First-principles data

triclinic C12H16N2O3 in P-1, #2 | DFT-HSE06 | computed band gap: 5.41 eV